Calculated properties

r²SCAN predicts that In2MgSe4 (space group P21/m, No. 11) has an ion-clamped dielectric constant of 6.17, a lowest optical phonon frequency at Γ of 28 cm⁻¹ and a highest Γ-point phonon frequency including LO–TO splitting of 316 cm⁻¹.